- a-In2O3, O atom (bonded to 4 In; 3.94 Å from the defect) at an O vacancy (charge +2; the missing O was bonded to 4 In; nearest metals In at 2.2 Å, In at 2.4 Å, In at 2.4 Å, In at 2.7 Å and In at 4.0 Å): HSE06 on r2SCAN geometries (remark: such values missed their lab check; a learned potential made the glass) nuclear quadrupole coupling constant C_Q of ¹⁷O -2.51 MHz